Calculated properties

gas-phase dissociative electron attachment e⁻ + InEtCl2 → InEtCl + Cl⁻ | PBE0-D3(BJ)//ωB97X-D3(BJ) (remark: not checked against measurements) | 0 K thermochemical threshold energy: 0.30 eV
amorphous Al2O3 surface with an OH density of 7.2 nm⁻², reaction C10H23OSi* + H* → C10H24OSi at a full inhibitor layer of (dimethylamino)dimethyl(octyl)silane (bound by SiMe2(nOct)(NMe2) + H* → SiC10H23* + C2H7N; 2.7 per nm²), 1.11 nm² periodic slab model | transition-state theory on HSE06-D3(BJ)//r2SCAN+rVV10 (remark: r2SCAN+rVV10 missed its lab check on layers' densities and losses; one patch of a glass that a learned potential made; the slab has a lower form) | Arrhenius desorption energy E_des of the gaseous product, T = 250 °C: 1.70 eV | log10(k_des/s⁻¹) of the gaseous product at 250 °C: 4.4
gas-phase electron-impact dissociative ionization SiCl3(OSiH3) + e⁻ → SiH3O⁺ (rearranged) + SiCl3 + 2e⁻ | PBE0-D3(BJ)//ωB97X-D3(BJ) (remark: not checked against measurements) | 0 K thermochemical threshold energy: 11.78 eV
BaAu5 in P6/mmm, r2SCAN structure | LAK | (ρ₀λ)_a, constant mean free path: 19.8 ×10⁻¹⁶ Ω m² | ρ₀λ product along c (constant mean free path approximation): 8.62 ×10⁻¹⁶ Ω m² | ρ×λ figure of merit (constant mean free path, from the isotropic average of the conductivity tensor): 13.8 ×10⁻¹⁶ Ω m²
the reaction Rh(cod)* + O* → Rh(cyclo[CH2CH2CHCHCH2CHCHCH])* + OH* on Rh(111), cod: 1,5-cyclooctadiene | harmonic transition-state theory on RPBE//rev-vdW-DF2 | common logarithm of the rate constant of the forward reaction in s⁻¹ per site, at 200 °C and unit coverages: -0.9 | common logarithm of the rate constant of the forward reaction in s⁻¹ per site, at 300 °C and unit coverages: 1.6 | common logarithm of the rate constant of the forward reaction in s⁻¹ per site, at 400 °C and unit coverages: 3.3 | base-10 logarithm of the per-site reverse rate constant in s⁻¹ at 300 °C and unit coverages: 5.3
polar orthorhombic HfO2 (space group 29) with a cation-site Sn fraction of 6.25%, (001) layer biaxially strained by +2%, one Hf30Sn2O64 quasirandom cell, no configurational averaging | r2SCAN (remark: not checked against measurements) | a-axis length: 5.360 Å | b-axis length: 5.128 Å | c-axis lattice parameter: 5.017 Å
atomic H adsorbed on Al-terminated θ-CuAl2(001) precovered with 5.5 Cl per nm², periodic surface cell of 1.46 square nanometres | rev-vdW-DF2 (remark: this method missed its lab check on clean surfaces) | E_form (ref. H2(g)): -0.03 eV | change in adsorption energy relative to the clean surface (positive = weaker binding): 0.06 eV
the reaction CNH* → CN* + H* on Co/Si-terminated CoSi2(110) | optB88-vdW//rev-vdW-DF2 (remark: the same calculation in rev-vdW-DF2 missed its lab check) | forward activation barrier from the adsorbed reactant: 0.90 eV
gaseous [MgBr2]2, name: magnesium dibromide dimer | ωB97M-V//ωB97X-D3(BJ) | first vertical ionization energy: 10.39 eV
a-Al2O3/a-SiO2 stack, interstitial H (charge -1; 2.2 Å into the amorphous Al2O3 from the interface; nearest its centre are H at 0.0 Å, Al at 1.7 Å and Al at 1.9 Å) in a stack | PBEsol on HSE06 geometries (remark: atoms' shifts narrowly missed their lab check; one small model of the interface; includes a wider rearrangement of the stack) | defect-induced ΔE_B(O 1s) (initial state, one atom 2.5 Å from the defect center, highest of 3 distinct values there): -0.15 eV | defect-induced initial-state O 1s CLS of a single atom at 2.7 Å from the centre of the defect: -0.48 eV | defect-induced initial-state O 1s CLS of a single atom at 2.9 Å from the centre of the defect: -0.17 eV | defect-induced initial-state Al 2p CLS of a single atom at 3.1 Å from the centre of the defect: 0.24 eV | initial-state contribution to the defect-induced Al 2p binding-energy shift ΔE_B of an individual atom 3.2 Å from the defect center (algebraically lower of 2 distinct shifts at that distance): -0.68 eV | defect-induced Al 2p BE shift without final-state effects (one atom 3.2 Å from the defect center, higher signed value of the 2 site types there): -0.53 eV
CsCl-type RhIn, structure optimized with r2SCAN | r2SCAN (remark: the lattice has imaginary phonons at 295 K in one or more functionals) | resistivity–mean free path product, constant-λ approximation: 13.4 ×10⁻¹⁶ Ω m²
Zr-site W in free-standing 1T-ZrSe2 single layer | HSE06 (remark: r2SCAN+rVV10 and HSE06 give different structures; such sites, shapes and spins missed their lab check) | nearest-neighbour W–Se distance in charge state +1: 2.36 Å | Bader charge on W (q = +1): 1.54 e
cleavage of the Si–O bond in Si(CH3)3-OSiH3, a molecular model of low-k organosilicate glass, by the OH⁻ ion in water, associative pathway, 3 additional explicit waters, etchant concentration 1 mol/L | DLPNO-CCSD(T)/CBS//B3LYP-D4 plus ωB97M-V/SMD solvation (remark: this method missed its lab check) | Gibbs free energy barrier at 25 °C (largest rise from the reactants or any preceding minimum): 76.5 kJ mol⁻¹ | common logarithm of the transition-state theory (TST) rate per bond per second in 1 molar etchant at 25 °C: -0.6
Mo/N-terminated β-Mo2N(001) with adsorbed MoO(NH)Cl4 | optB88-vdW//rev-vdW-DF2 (remark: the same calculation in rev-vdW-DF2 missed its lab check) | formation energy referenced to solid Mo and gas-phase HCl, NH3, H2O and H2: -6.19 eV
CoAl in Pm-3m, free-standing 1.27 nm thick (100) film, 9 atomic layers, both faces Al-terminated | RPBE on rescaled PBEsol geometries | DOS at E_F: 0.403 states/(eV atom)
Ni3Ti-type TiPt3, structure optimized with r2SCAN | r2SCAN + spin-orbit coupling | ballistic conductance per unit area across the (0001) plane: 0.118 ×10¹⁵ S/m² | ballistic conductance per unit area across the (10-10) plane: 0.0701 ×10¹⁵ S/m² | ballistic conductance per unit area across the (11-20) plane: 0.0711 ×10¹⁵ S/m² | ballistic conductance per unit area across the (10-11) plane: 0.0860 ×10¹⁵ S/m²
gas-phase ion-pair formation e⁻ + LaCl3(SMe2) → LaCl2(SMe2)⁺ + Cl⁻ + e⁻ | ωB97M-V//ωB97X-D3(BJ) (remark: not checked against measurements) | 0 K thermochemical threshold energy: 7.07 eV
pristine anatase TiO2(101), ordered monolayer of the sulfonic acid C4H10O3S (R-SO3H → RSO3* + H*, R = butyl, H* on a surface anion), 2.58 molecules/nm², 1 per cell | rev-vdW-DF2 (remark: this kind of calculation missed its lab check; such tilts were far too large) | off-normal tilt of the molecular chains: 57 °
Ce-doped anatase TiO2 (1 Ce replacing Ti per 8 f.u.), unstressed | r2SCAN+rVV10 (remark: this method missed its lab check; these methods wrongly put other TiO2 phases below rutile) | energy relative to rutile: -3.2 meV per formula unit
SiFI2* → SiFI* + I* on C49 TiSi2(021) (Si-terminated, a < c < b setting) | rev-vdW-DF2 (remark: this method missed its lab check; no saddle, as the path falls straight to the products) | forward barrier on the proposed reaction coordinate, measured from the adsorbed reactant: 0.06 eV
clean AlN (10-10) facet, reaction In (adatom) + Al (top layer) → In (top layer) + Al (adatom) (incorporation of an adatom), 1.23 nm² simulation cell | r2SCAN+rVV10 (remark: not checked against measurements; includes a rearrangement of the surface) | incorporation energy (negative if favorable): 2.16 eV
Al(CH3)3 adsorbed on RhAl(110) exposing both Al and Rh atoms | r2SCAN+rVV10//rev-vdW-DF2 (remark: the same calculation in rev-vdW-DF2 missed its lab check) | E_ads (negative if bound): -1.67 eV | ΔE_f (vs. Al(s), CH4(g), H2(g)): 0.51 eV
anatase TiO2 with 1 Zn for Ti and 1 O vacancy in 8 formula units, lowest arrangement found, stress-free, space group Cm | r2SCAN+rVV10 (remark: not checked against measurements) | effective number of neighbours coordinating zinc: 4.4 | largest zinc shift from the ideal position: 0.41 Å | largest oxygen shift from the ideal position: 1.08 Å
amorphous Ga-Zn oxide (Ga:Zn = 5:1), O atom (bonded to 3 Ga at 1.85 to 1.90 Å), defect-free, quenched sample 1 | HSE06 on r2SCAN geometries (remark: such values missed their lab check; a learned potential made the glass) | C_Q(¹⁷O): 6.53 MHz